[r²SCAN+rVV10] RuSe4 (space group No. 12), biaxially strained by +3% in the (001) plane, cell otherwise fixed: density of electronic states g(E) within roughly 0.2 eV on either side of the Fermi level = 0.273 states/eV per atom, strain energy = 19.63 meV per atom, direction-averaged in-plane stress σ_ip (positive for tension) = 4.749 GPa
[DFT (LDA)] CoCuAg (space group I4mm), at 8 GPa: calculated VBM–CBM gap = 0.00 eV
[DFT (LDA)] MnFe3Te4 (space group P-42m): heat of formation = 0.13 eV atom⁻¹
[MACE-MPA-0 (machine-learned potential)] Mn2CrIr2CuGa2 (space group No. 115): VRH shear modulus G = 60.24 GPa, aggregate Young's modulus Y (VRH) = 161.6 GPa, second-order elastic constant C11 = 287.6 GPa, second-order elastic constant C12 = 65.61 GPa, second-order elastic constant C13 = 153.8 GPa, second-order elastic constant C33 = 200.6 GPa